formula  symmetry  lab value  functional  calculated band gap [eV]
ferroelectric CDA  -  -  HSE06  6.06
tin(II) sulfide  Pnma  band gap 1.09 eV (orthorhombic, 300 K)  DD-r2SCANH with spin-orbit coupling  0.99
potassium tetracyanopalladate(II)  I4<sub>1</sub>/amd  -  PBE0  6.55
Cs<sub>6</sub>AgPb<sub>8</sub>  R-3  -  r2SCAN+rVV10  0.00
PbSiO4  I41/amd  -  HSE06  1.93
Bi<sub>2</sub>IrSe<sub>4</sub>Cl  C2/m  -  HSE06  1.04
CaPb<sub>2</sub>WO<sub>6</sub>  R3  -  r2SCAN+rVV10  2.71
PbCd<sub>2</sub>O<sub>4</sub>  Pbam  PbCd2O4 (amorphous): optical gap 1.8 eV  HSE06  1.16
RbO<sub>2</sub>H  Cmc2<sub>1</sub>  -  evGW0  6.56
Bi<sub>2</sub>NbO<sub>4</sub>(AsO<sub>4</sub>)  I-4  -  HSE06  4.43
ordered Hg<sub>0.5</sub>Cd<sub>0.5</sub>I<sub>2</sub>  P-4m2  -  HSE06  2.44
KTlWO4  C2/c  -  HSE06  4.89